Simulation summary

cubic magnesium oxide MgO (Fm3̄m), lead substitutional on magnesium (PbMg), charge state 0 by DFT-r2SCAN (remark: such values missed their lab check, which had only other elements; the frozen core may make Mg's shifts 10 to 20% too large) -> initial-state Mg 2p core-level binding-energy shift relative to the perfect crystal, averaged over 9 atoms 3.0 Å from the defect center 0.17 eV, initial-state Mg 2p core-level binding-energy shift relative to the perfect crystal, averaged over 6 atoms 4.3 Å from the defect center -0.29 eV